Computed values

* Cs3NaSe in Pm-3m: PET-MAD-S 1.6 (machine-learned potential) E_f -0.67 eV/atom
* SrBaCu₂As₂ in P3̄m1: HSE06 E_f -0.93 eV/atom
* Li4CaN2 in R-3m: r2SCAN (remark: doubtful) E_f -0.34 eV/atom
* TaW2MoN4 in Amm2: HSE06 E_f -0.41 eV/atom
* Mg₅PdZn in P4/mmm: rev-vdW-DF2 E_f -0.22 eV/atom
* ZnHgSeTe in Cm: r2SCAN E_f -0.41 eV/atom
* Y₃SbBi₂ in P3̄m1: LDA (remark: doubtful: it includes the strain energy of another functional's geometry) E_f -1.07 eV/atom
* TiMoSi₂ in Pmn2₁: rSCAN E_f -0.53 eV/atom